Computed values

1. complex of one oxygen vacancy and 2 fluorine atoms near the interface of amorphous Al2O3 with the β-Ga2O3(-201) substrate, 1.1 Å into the β-Ga2O3 from interface 1: HSE06 (remark: one site in one model; includes a wider rearrangement of the stack; not checked against measurements) passivation reaction energy (negative if exothermic) exchanging atoms with F2 molecules (Fermi level at mid-gap of β-Ga2O3) -5.10 eV, passivation reaction energy (negative if exothermic) from 2 HF, releasing H2 (Fermi level at mid-gap of β-Ga2O3) 0.71 eV
2. N-vacancy–2F complex near the interface of a Si3N4 overlayer on the polar GaN faces, 1.4 Å into the amorphous Si3N4 from interface 2, the N face, (000-1), of GaN against Si3N4: HSE06 (remark: one site in one model; not checked against measurements) passivation reaction energy (negative if exothermic) exchanging atoms with F2 molecules (Fermi level at mid-gap of GaN) -7.57 eV, passivation reaction energy (negative if exothermic) from 2 HF, releasing H2 (Fermi level at mid-gap of GaN) -1.76 eV
3. substitutional C on the O site plus added F near the a-SiO2/a-InGaZnO4 heterointerface (interface model 2), 1.9 Å into the amorphous InGaZnO4 from interface 1: HSE06 (remark: one site in one model; includes a wider rearrangement of the stack; an unsure charge correction; its depth differs with its charge; not checked against measurements) passivation reaction energy (negative if exothermic) exchanging atoms with F2 molecules (Fermi level at mid-gap of amorphous InGaZnO4) -2.39 eV, passivation reaction energy (negative if exothermic) from HF, releasing 1/2 H2 (Fermi level at mid-gap of amorphous InGaZnO4) 0.51 eV